Calculated properties

## WAsI (Pm)
rev-vdW-DF2 results
volume: 23 Å³/atom

## As₄CdGeP₂ (P6̄m2, no. 187), at 3 GPa
DFT (PBEsol) results
volume: 18 Å³/atom